{"compound": "KSnPS4", "space_group": "#14", "method": "r2SCAN", "mean Bader effective charge QB of K [e]": 0.86, "mean Bader effective charge QB of Sn [e]": 1.11, "mean Bader effective charge QB of P [e]": 1.60, "mean Bader effective charge QB of S [e]": -0.89}
{"compound": "YZrAg6", "space_group": "#25", "method": "r2SCAN", "450 nm reflectance [%]": 46, "550 nm reflectance [%]": 51, "633 nm reflectance [%]": 56, "650 nm reflectance [%]": 56}
{"compound": "Y2PoO2", "space_group": "#139", "method": "r2SCAN shifted to the HSE06 gap+SOC", "refractive index for 589 nm light polarised normal to the c axis": 3.21, "refractive index along the c axis at 589 nm": 2.64}
{"compound": "La2Mg3Ni2Zn", "space_group": "Cm", "method": "r2SCAN", "shortest La–Ni bond length [Å]": 2.64, "shortest Mg–Ni bond length [Å]": 2.65, "shortest Ni–Zn bond length [Å]": 2.65}